Crystal  Space group  Method  Mean ε2 over 800–2500 nm (interband only, no Drude term)
TaNbNiP  P21/m  r2SCAN  31
SrAu2  Imma, No. 74  r2SCAN  15
La2Cu2Si  Cmmm  r2SCAN  38
La4SnBi2Se  P2/m, No. 10  r2SCAN+rVV10  15
EuAu2Si2  I4/mmm, No. 139  r2SCAN  33
YMgZn2Ga2  P-3m1, No. 164  r2SCAN  19
Sr2Pt6BP  R-3m, No. 166  r2SCAN  41
ordered Ba0.5Sr0.5Bi2  Pm, No. 6  r2SCAN+rVV10  22
Zr2MoGe6  C222, No. 21  r2SCAN  35
Hf2RuZn  P4/mmm, No. 123  r2SCAN  30
ordered Au2In0.5Al0.5  C2/m, No. 12  r2SCAN  38
Ti2VPdN  P4/mmm, No. 123  r2SCAN  30
Ti2FeRh  P4/mmm  r2SCAN  36
LaTiIr2Ga  I-4m2, No. 119  r2SCAN  35
Sr3In2Si4  C2/m  r2SCAN  12
Pd8Ga2Ge  Immm, No. 71  r2SCAN  39
Mg2MoIr5B2  P4/mbm, No. 127  r2SCAN  27
Pd8Ga2As  C2/m, No. 12  r2SCAN  39
Zr5CSb3  P63/mcm, No. 193  r2SCAN  34
Mg4Pd3As  R-3m, No. 166  r2SCAN  31
Y2CoAl  P4/mmm, No. 123  r2SCAN  24
TaNiS5  Cmcm  r2SCAN+rVV10  19
LaNi3PtB  P6/mmm  r2SCAN  36
Pd5CuIn2  Pbam, No. 55  r2SCAN  36
MgZr4Ru5  P4/mmm, No. 123  r2SCAN  21
ScHfPt  Pnma  r2SCAN  22
CaTaIr2  P4/mmm, No. 123  r2SCAN  29
Nb2Mn  I4/mmm, No. 139  r2SCAN  37
Co3Ni  Pmmn  r2SCAN  35
Y3AuAl3Ge2  P-62m, No. 189  r2SCAN  29
CuAsSe  P-3m1  r2SCAN  15
Ag3Zn2  C2/m  r2SCAN  22